Calculated properties

crystal; space group; case; method; result
MgMoCo; P63/mmc, no. 194; -; r2SCAN meta-GGA; "volumetric mass density 6.87 g/cm3; decomposition energy (negative if stable) 336 meV atom⁻¹; cohesion energy 3.69 eV atom⁻¹; DOS(EF) 0.53 per eV per atom"
Y2CrCo3; R-3m; -; DFT (PBEsol); cell volume per atom 15 A^3/atom
Zn2SbAs; P212121, no. 19; (0 1 0)-oriented surface; r2SCAN+rVV10; E_surf 0.6 J/m^2
AuCAs; P63mc; -; r2SCAN+rVV10; "volumetric mass density 10.56 g/cm3; decomposition energy (negative if stable) 473 meV atom⁻¹; cohesion energy 4.40 eV atom⁻¹"